DFT results

ZnO (zinc oxide), point defect Bi_{Zn}, charge +2, spin 1/2, about C3v symmetry, nucleus: Zn with 4 O at 1.93 to 2.08 Å, 2.08 Å from the atom with the most spin, mean of 3 alike
functional: hybrid DFT (HSE06)
remark: the isotropic part lacks core polarization
isotropic hyperfine coupling constant of ⁶⁷Zn: -4.02 MHz
axial hyperfine parameter b(⁶⁷Zn) (where A∥ = a + 2b): 0.39 MHz